Computed values

Q: What does DFT (PBE) give for tetragonal MnCoNi$_{6}$ (space group #123)?
A: The magnetic moment is 1.1 μ_B/atom.